formula & space group & case & theory & remark & result & experiment \\
\hline
orthorhombic TaW3S8 & Imm2 & fixed TaW3Se8 cell & rev-vdW-DF2 & doubtful & D(E) averaged from about 0.4 eV below to about 0.4 eV above E_F 0.214 states/eV per atom & - \\
rhombohedral ordered Ga0.5Al0.5N & R3m & fixed InAlN2 cell & PBE & - & ε(0) 12.7 & - \\
cubic Ti4C3N & Pm-3m & +3% uniaxial deformation along [001] & r²SCAN & - & lowest zone-centre optic mode frequency (negative when imaginary) 252.1 cm-1 & - \\
trigonal Zn2Au2O5 & P-3m1 & fixed Cd2Au2O5 cell & PBE+D3(BJ) & - & D(E) averaged from about 0.2 eV below to about 0.2 eV above E_F 0.611 states/eV per atom & - \\
Sn2Ge2Se5S3 & - & two-dimensional (2D) nanosheet, in-plane ε_xx = ε_yy = -1.2% & PBEsol & doubtful: the gap is so narrow that the bands may be inverted & effective mass of electrons 0.36 mₑ & - \\
tetragonal Cu2CrF6 & P42/mnm & - & PBE+U & - & unit cell dimension a 4.788 Å; lattice parameter c 9.649 Å & - \\
rhombohedral SrSc2HfO6 & R32 & - & LDA & doubtful: it includes the strain energy of another functional's geometry & E_form -3.73 eV/atom & - \\
InGaSe3 & - & two-dimensional (2D) nanosheet & PBE & doubtful & electron affinity 5.77 eV & - \\
tetragonal Sr2ZrRuO6 & I4/m & - & LDA & - & magnetization M 0.20 μB per atom & - \\
MoSSe & - & sheet, +1.2% biaxial strain in its plane & GFN1-xTB (tight binding) & - & elastic strain energy 2.858 meV/atom; average in-plane stress σ_2D (+ tensile, − compressive) 1.174 N/m & - \\
trigonal Pt3S2Se4 & P3m1 & biaxial ε_∥ = +1.5%, (0001) plane & rev-vdW-DF2 & doubtful & D(E) averaged from about 0.2 eV below to about 0.2 eV above E_F 0.185 states/eV per atom & - \\
tetragonal LuNi2Si2 & I4/mmm & - & PBE & - & c-axis resistivity–mean free path product 7.034 10⁻¹⁶ Ω m² & - \\
rock-salt HfN & Fm-3m & - & PBE+SOC & - & E_form -1.74 eV/atom & formation enthalpy -369.3 kJ/mol (298 K) \\
VNb2CN2 & P3m1 & on the lattice of VW2CN2 & LDA & - & theoretical band gap 0.00 eV & - \\
cubic perovskite cesium lead chloride & - & - & LDA & - & direction-averaged hole mass m_h (harmonic mean) 0.138 mₑ; Hill-averaged shear modulus G_H 10.84 GPa; Young's modulus (Voigt–Reuss–Hill average) 28.99 GPa; C11 71.35 GPa; C12 8.93 GPa & shear modulus 5.67 GPa (cubic perovskite, single crystal, 323 K, isotropic Hill average from single-crystal elastic constants, ultrasonic pulse) \\
monoclinic CoNiGe2 & P21 & fixed CoPdGe2 cell & PBEsol & - & D(E) averaged from about 0.2 eV below to about 0.2 eV above E_F 0.549 states/eV per atom & - \\
monoclinic HgZn3S3Te & Cm & +1.5% uniaxial deformation along [001] & PBEsol & - & unit cell dimension a 14.91 Å; lattice parameter b 3.937 Å; lattice parameter c 6.994 Å; mass per unit volume 5.662 g/cm3; average nearest-neighbor distance 2.407 Å; smallest first-neighbour distance of sulfur 2.351 Å & - \\
orthorhombic ordered Sn0.5Ge0.5Se & Pmn21 & biaxial ε_∥ = -1.5%, (010) plane & HSE06 & - & theoretical band gap 0.47 eV & - \\
1T-hafnium disulfide & P-3m1 & - & vdW-DF-C09 & - & C33 53.37 GPa; C44 16.45 GPa; ν_H 0.209 & - \\
rhombohedral PdCoSi4 & R-3m & under 10 GPa & WC & - & D(E) averaged from about 0.2 eV below to about 0.2 eV above E_F 0.172 states/eV per atom & - \\
wurtzite cadmium selenide & P63mc & biaxial ε_∥ = +2.4%, (0001) plane & bond-order (force field) & - & elastic strain energy 8.617 meV/atom; mean in-plane stress σ_∥ (positive = tensile) 2.074 GPa & - \\
trigonal TiCoNi2Al2 & P3m1 & biaxial ε_∥ = +1%, (0001) plane & EAM (force field) & - & cell volume per atom 13.9 Å^3/atom & - \\
trigonal Hf2CuAl & P3m1 & - & SevenNet-0 (machine-learned potential) & without LO-TO splitting & highest phonon wavenumber at q = 0 (without LO–TO splitting) 270 cm-1 & - \\
trigonal Sn3S2Se4 & P3m1 & - & r²SCAN+D3(BJ) & - & E_form -0.48 eV/atom & - \\
trigonal GaInBN3 & P3m1 & - & PBEsol & - & effective mass of electrons 0.16 mₑ & - \\
simple cubic bismuth & Pm-3m & - & SevenNet-0 (machine-learned potential) & - & compression modulus 43 GPa & Bi (trigonal, R-3m): bulk modulus 32.7 GPa (single crystal, 295 K, Reuss value from single-crystal elastic constants) \\
hexagonal BaScIr6Si4 & P6/mmm & - & PBE & doubtful: it includes the strain energy of another functional's geometry & E_form -0.64 eV/atom & - \\
orthorhombic mercury thiogallate & Ama2 & - & PBE+D3 & doubtful: it includes the strain energy of another functional's geometry & ΔE relative to the I-4 configuration 53.89 meV/atom & - \\
orthorhombic HfNbTi2Si4 & Pmm2 & under 12 GPa & PET-MAD-S 1.6 (machine-learned potential) & - & cell volume per atom 14.5 Å^3/atom & - \\
RuNiCuAl3 & P3m1 & - & MACE-MPA-0 (machine-learned potential) & - & lowest zone-centre optic mode frequency (negative when imaginary) 115.2 cm-1 & - \\
orthorhombic titanium orthosilicate & Cmmm & - & GW (G₀W₀@PBE) & - & theoretical band gap 2.78 eV & - \\
MgZnTe2 & P-4m2 & - & LDA & - & theoretical band gap 1.64 eV & - \\